Simulation summary

Q: What does DFT-r2SCAN give for LaRh2SnP (P4/nmm, no. 129)?
A: The electrons per atom (filled shells, La 5d) is 2.1, the band centre from the Fermi level (filled shells, La 5d) is -2.73 eV, the electrons per atom (filled shells, La 4f) is 0.2, the band centre from the Fermi level (filled shells, La 4f) is -1.91 eV, the electrons per atom (filled shells, Rh 4d) is 8.4 and the band centre from the Fermi level (filled shells, Rh 4d) is -2.66 eV.

Task: estimate the DFT-r2SCAN result for Y5Tl4In (P4/mmm, no. 123).
Answer: states at the Fermi level per eV per atom of its element (Y 4d) 0.87, states at the Fermi level per eV per atom of its element (Tl 6s) 0.060, states at the Fermi level per eV per atom of its element (Tl 6p) 0.27, states at the Fermi level per eV per atom of its element (In 5s) 0.049 and states at the Fermi level per eV per atom of its element (In 5p) 0.21